First-principles data

Na2KAt3 [I4/mmm, No. 139] by r2SCAN+SOC → spin splitting of the valence band 0.00 meV, VB spin-splitting coefficient α 0.00 eV Å, energy separation of the spin-split conduction bands 0.00 meV, spin-splitting coefficient α_CB 0.00 eV Å
Ga4CoY [Pmma, No. 51] by r²SCAN → L* (CIELAB colour) 80, colour parameter a* 1, b* value 0.00, C* 1